- slab model of the tetragonal ZrO2 (101) surface (P42/nmc, free-standing, 6 cation layers), indexed to lattice parameters 3.6, 3.6 and 5.2 Å, clean slab, each 45 Å² surface cell containing 1 O vacancy and 2 Sm on second-cation-layer Zr sites: one-shot HSE06 on r2SCAN+rVV10 orbitals and geometries (remark: the same calculation in r2SCAN+rVV10 missed its lab check; the doped film is only metastable with the dopants in the middle) segregation energy from the film center, negative if favorable -0.416 eV per Sm
- unsupported 6-cation-layer slab model of the rutile (P42/mnm) TiO2 (110) surface, p(2×1), clean surfaces, 2 substitutional Sm at Ti sites with 1 O vacancy per 38 Å² cell, dopants in the surface cation layer: one-shot HSE06 on r2SCAN+rVV10 orbitals and geometries (remark: the same calculation in r2SCAN+rVV10 missed its lab check; includes a lasting rearrangement of the host) segregation energy from the film center, negative if favorable -0.320 eV per Sm